Q: What does r2SCAN give for Pb4Sn4Se3Te5 (Cm)?
A: The energy of formation is -0.43 eV per atom.

Task: estimate the r2SCAN result for Sr5Ca2 (No. 15) (remark: doubtful: it includes the strain energy of another functional's geometry).
Answer: energy of formation 0.03 eV per atom